DFT results

A Zn_Cu center in PtAgCuAl₃ intermetallic (Pmm2, orthorhombic) (1 in 4) was studied in BLYP, where its density of states within about 0.4 eV of the Fermi level equals 0.390 states/eV per atom.
Within PET-MAD-S 1.6 (machine-learned potential), a neutral Ge vacancy (site 1 of 7) in Sn3Si5CGe7 (Cm) (48-atom cell, from the pure elements) is found to have a formation energy of 1.4 eV.
Within PBEsol, a neutral Laᵢ center in strontium lanthanum niobium nitride (Sr₂LaNbN₄) (Pmn2₁, orthorhombic) (32-atom cell) is found to have a net spin moment of the cell of 0.927 μB and a largest spin moment on one atom of 0.027 μB.
Within PBEsol, RuCoNi₂Al₄ intermetallic (P4/mmm, tetragonal) is found to have a lattice constant a of 5.707 Å and a lattice constant c of 2.950 Å.
Within r2SCAN+rVV10, a neutral V_Hg center in beryllium mercury sulfide (BeHgS₂) (R3m, rhombohedral) (28-atom cell, from the pure elements) is found to have a formation energy of 1.6 eV.
the (110) L21 HoCu₂In surface (9.2 Å film) was studied in PBEsol, where its work function equals 3.3 eV.
Within PBEsol, a neutral Ga-on-Se antisite (site 4 of 7) in a sheet of In6Ga2TeSe7 (32-atom cell) is found to have a calculated gap between filled and empty levels of 0.000 eV.
the (101) La₃Cu₄P₄O₂ surface (I4/mmm, tetragonal) (3.9 Å film) was studied in HSE06, where its calculated band gap equals 0.0 eV.